| formula | space group | system | method | remark | result |
|---|---|---|---|---|---|
| pristine Ru(0001) | - | surface Ru atom (bonded to H and 9 Ru; level with the adsorbate-free surface's top heavy atom; one of 3 alike) beside the adsorbed product of the step aniline → NHPh* + H* (aniline dissociates at a bond to H), coverage 0.99 per nm² | r2SCAN+rVV10 | the product may have lower forms | bond length Ru-H 1.89 Å; shortest bond length Ru-Ru 2.57 Å; longest bond length Ru-Ru 2.72 Å |
| CuO(dmap) adsorbed on Cu(111) | - | dmap: 1-dimethylamino-2-propoxide | rev-vdW-DF2 | - | shortest bond from adsorbate Cu to surface Cu 2.53 Å; shortest bond from adsorbate O to surface Cu 1.98 Å; longest C-C bond length within the adsorbate 1.53 Å; C-O bond length within the adsorbate 1.42 Å; Cu-N bond length within the adsorbate 1.95 Å; longest C-N bond length within the adsorbate 1.50 Å |
| strained Si(001)-2x1:H (+1.5% in-plane, negative for compression) | - | reaction C (second layer) + Si (top layer) → C (top layer) + Si (second layer) (direct exchange between the top two layers; the two bonded atoms swap places directly, with no adatom or vacancy to help), 2.44 nm² cell | r2SCAN+rVV10 | - | zero-point correction to the activation barrier -0.04 eV; zero-point correction to the reaction energy 0.09 eV |
| amorphous InGaZnO4 of low density (4.75 g/cm³) | - | In atom (bonded to 5 O and 1 H; to 6 O without the defect; 1.91 Å from the defect) at an O vacancy holding one H (charge +1; as H on metal; the missing O was bonded to 1 In and 3 Zn; nearest metals Zn at 1.9 Å, In at 1.9 Å, Zn at 2.0 Å, Zn at 3.1 Å and Zn at 3.2 Å) | HSE06 on r2SCAN geometries | such values missed their lab check, which had only other elements; a learned potential made the glass | quadrupole coupling C_Q of ¹¹⁵In -131 MHz |
| step in which adsorbed CHCHCHCHCHCHO and adsorbed O react to give adsorbed CHCHCHCHCHCO and adsorbed OH on Rh(111) | - | - | harmonic transition-state theory on rev-vdW-DF2 | this method missed its lab check on barriers | log10 of the forward rate constant in s⁻¹ (200 °C, per site at unit coverages) -0.8; log10 of the forward rate constant in s⁻¹ (300 °C, per site at unit coverages) 1.7; log10 of the forward rate constant in s⁻¹ (400 °C, per site at unit coverages) 3.4; log10 of the backward rate constant in s⁻¹ (300 °C, per site at unit coverages) 0.5 |
| diamond cubic Si | - | C<sub>Si</sub>-H<sub>i</sub> complex, charge 0, C3v symmetry, local vibrational mode: the 2nd highest of 4, a bend or wag of H across its bond to C, 2-fold degenerate | DFT (r2SCAN) | - | isotope shift of the harmonic wavenumber (¹³C in place of ¹²C at the defect's C) -3.3 cm-1 |
| gaseous As(OMe) | - | name: methoxoarsenic | ωB97X-D3(BJ) | - | As-O distance 1.770 Å |
| the reaction HCOOH* → COOH* + H* on Mo(321) | - | - | optB88-vdW//rev-vdW-DF2 | not checked against measurements | reaction energy (each species adsorbed separately) -0.58 eV |
| second transition state in the aqueous oxidation of the Ge-Ge bond of Ge(OH)3-GeH3 (a cluster model of germanium) by peracetic acid | - | 3 further explicit waters, etchant at 1 mol/L, multistep oxidation; at this point: Ge-O forms, Ge-Ge breaks and O-O breaks | B3LYP-D4/C-PCM | - | Ge-Ge distance (bond to the leaving group) 2.576 Å; magnitude of the imaginary frequency 483 cm-1 |
| amorphous GaZnO_x (Ga/Zn = 1/2) | - | O atom (bonded to 2 Ga and 1 Zn; 2.28 Å from the defect) at an O vacancy (charge +2; the missing O was bonded to 2 Ga and 2 Zn; nearest metals Ga at 2.1 Å, Zn at 2.4 Å, Zn at 2.8 Å, Ga at 3.0 Å and Zn at 3.4 Å) | LAK on r2SCAN geometries | such values missed their lab check; a learned potential made the glass; includes a lasting rearrangement of the glass | quadrupole coupling C_Q of ¹⁷O 5.20 MHz |
| amorphous In-Ga-Zn-O (In:Ga:Zn = 2:1:1) | - | In atom (bonded to 5 O and 1 H; to 5 O without the defect; 2.28 Å from the defect) at an O vacancy holding two H (charge 0; as two H on metals; the missing O was bonded to 3 In and 1 Zn; nearest metals In at 2.0 Å, In at 2.2 Å, In at 2.3 Å, Zn at 3.1 Å and Ga at 3.6 Å) | DFT (r2SCAN) | not checked against measurements; a learned potential made the glass; with the core hole its sign may differ | initial-state In 1s binding-energy shift (relative to its element's mean in the defect-free film) 0.25 eV; initial-state In 1s binding-energy shift (relative to the same atom without the defect) 0.37 eV |
| EtOH adsorbed on hydroxylated bixbyite Y2O3(111), with 3.1 bridging OH per nm² | - | coverage 0.52 per nm², reacted: split into C2H5O (on Y) and H (on O), 1 O-H bond opened | RPBE-D3//r2SCAN+rVV10 | not checked against measurements; other products may be lower | reactive adsorption energy from the gas (negative if exothermic) -1.28 eV |
| Si-N cleavage reaction in silicon nitride wet etching by aqueous H<sub>2</sub>F<sub>3</sub>⁻ (model cluster Si(NHSiH<sub>3</sub>)<sub>2</sub>(OH)-NHSiH<sub>3</sub>) | - | 3 further explicit waters, etchant at 1 mol/L, associative path | ωB97M-V/SMD//B3LYP-D4 | this method missed its lab check; ωB97M-V's Si-N barriers are far below those from measured etch rates | gas-phase electronic part of the Gibbs energy barrier at 25 °C -50.7 kJ/mol; continuum solvation part of the Gibbs energy barrier at 25 °C 12.9 kJ/mol; zero-point part of the Gibbs energy barrier at 25 °C 18.0 kJ/mol; thermal enthalpy part of the Gibbs energy barrier at 25 °C 0.4 kJ/mol; entropic (-TΔS) part of the Gibbs energy barrier at 25 °C 57.1 kJ/mol |
| Na adatom on free-standing 1H-WS<sub>2</sub> monolayer with a WS_6 vacancy, one W removed with all six nearest S | - | - | r2SCAN+rVV10 | this method missed its lab check; the empty opening is metastable | binding energy (at its deepest site, against the free atom, positive if bound) 3.25 eV; energy relative to bulk Na (at its deepest site) -2.12 eV; energy relative to an adatom on the pristine sheet (at its deepest site) -2.20 eV |
| bare monoclinic HfO2(-111) | - | Si atom (bonded to 2 N and 2 C) of intact adsorbed SiMe2(NMe2)2, coverage 0.76 per nm² | PBEsol ΔSCF on r2SCAN+rVV10 geometries | not checked against measurements; at best metastable, as a reacted form is lower | core-level Si 2p3/2 binding-energy shift (relative to Si bonded to 2 N and 2 C in gaseous SiMe2(NMe2)2) 0.80 eV |
| bare Co(0001) | - | reaction Hf(NMe2)4 → Hf(NMe2)3* + NMe2* (Hf(NMe2)4 = tetrakis(dimethylamido)hafnium) at a full inhibitor layer of acetic acid (bound by AcOH → C2H3O2* + ½ H2; 6.8 per nm²), 1.47 nm² cell, gas at 10 Pa | transition-state theory on optB88-vdW//r2SCAN+rVV10 | not checked against measurements; a structure isn't fully relaxed; from a constrained structure, not a true saddle; the final products' energy is unknown; the inhibitors move aside, over an unknown barrier; with estimated vibrations | log10 of the net rate per site in s⁻¹, ignoring competing reactions (150 °C) -37.7; log10 of the net rate per site in s⁻¹, ignoring competing reactions (250 °C) -31.6; log10 of the net rate per site in s⁻¹, ignoring competing reactions (350 °C) -27.3 |
| SiO<sub>2</sub>(101) (α-cristobalite, single SiOH: 4.9 nm⁻²) | - | C atom (in C4H13MoN2; bonded to 3 H and N; 1.8 Å above the adsorbate-free surface's top heavy atom; one of 2 alike) of the adsorbed product of the step O-Mo(NMe2)3* → O-MoH(NMe2)2* + MeN=CH2 (earlier: Mo(NMe2)4 binds at O-H and loses NMe2 as HNMe2), coverage 0.61 per nm² | PBEsol ΔSCF on r2SCAN+rVV10 geometries | its lab check passed, but had no case like this; not fully relaxed in its magnetic state; the product may have lower forms | core-level C 1s binding energy (from the vacuum level of the adsorbate-free surface, calibrated to one measured line) 290.78 eV |
| decomposition of chemisorbed or physisorbed Hf(NH)Br<sub>2</sub> to surface-bound HfNBr<sub>2</sub> and H on Hf/N-terminated HfN(100) | - | - | rev-vdW-DF2 | this method missed its lab check; the program warned about an electronic state; the barrier may be too low, as DFT didn't follow the whole path | activation barrier from the adsorbed reactant 1.01 eV |
| an N dangling bond (backed by two Si) near the interface of nitrided SiO2 on Si0.75Ge0.25(110) strained to Si | - | 0.2 Å into the Si0.75Ge0.25 from interface 2 | DFT (r2SCAN) | one site in one model; the defect moves or rebonds away from this site; the same calculation in HSE06 failed its lab check on Si and SiC | transition level above valence band of Si0.75Ge0.25 (+1/0) 0.13 eV |
| isolated neutral Mg–Sc atom pair | - | lowest electronic state found | scalar-relativistic r2SCAN | - | highest occupied orbital energy (1 Å apart) -2.61 eV; highest occupied orbital energy (1.1 Å apart) -2.82 eV; highest occupied orbital energy (1.2 Å apart) -2.78 eV; highest occupied orbital energy (1.3 Å apart) -2.61 eV; highest occupied orbital energy (1.4 Å apart) -2.52 eV; highest occupied orbital energy (1.5 Å apart) -2.61 eV |
| isolated neutral In–Os atom pair | - | lowest electronic state found, head-on collision, by centre-of-mass energy | scalar-relativistic MP2 | not checked against measurements | distance of closest approach (at 300 eV) 0.989 Å |
| Au | Fm-3m | Co on Au's site | DFT (r2SCAN) | the same calculation in PBEsol missed its lab check | relaxation volume -4.3 Å³; slope of the formation energy with tensile biaxial strain in the (111) plane 22 meV/%; slope of the formation energy with tensile strain under uniaxial stress along [100] 3 meV/% |
| process e⁻ + Fe(CO)<sub>3</sub>(PH<sub>3</sub>) → Fe(CO)<sub>3</sub>⁻ + PH<sub>3</sub> (DEA, gas phase) | - | - | B2GP-PLYP-D3(BJ)//ωB97X-D3(BJ) | not checked against measurements; a ground state's spin is unsure; spin-contaminated | thermochemical threshold energy at 0 K -0.39 eV |
| oxygen-deficient ferroelectric o-phase ZrO<sub>2</sub> (Pca2_1), uncompensated, O-site vacancy fraction 1.56% | - | (001) film at 0% biaxial strain, Zr32O63 cell, single domain, axis 1 the long one and 3 along the polarization as counted from fluorite | r2SCAN+rVV10 | - | clamped-ion piezoelectric constant e33 0.67 C/m²; internal-strain part of the piezoelectric constant e33 -2.52 C/m²; clamped-ion elastic constant C33 413 GPa |